DFT results

α-quartz SiO2(0001) with 9.7 geminal silanols per nm², etch step (*O)2SiF(OH) + HCl(g) → (*O)2SiClF + H2O(g) (HCl replacing OH), 1.44 nm² cell
functional: HSE06-D3(BJ)//r²SCAN+rVV10
calculated gap of the thin slab with its surface states (before the step): 7.45 eV
highest occupied level of the slab (before the step, relative to vacuum): -9.12 eV
lowest unoccupied level of the slab (before the step, relative to vacuum): -1.67 eV
calculated gap of the thin slab with its surface states (after the step, with any gaseous product gone): 7.42 eV
highest occupied level of the slab (after the step, with any gaseous product gone, relative to vacuum): -9.12 eV
lowest unoccupied level of the slab (after the step, with any gaseous product gone, relative to vacuum): -1.70 eV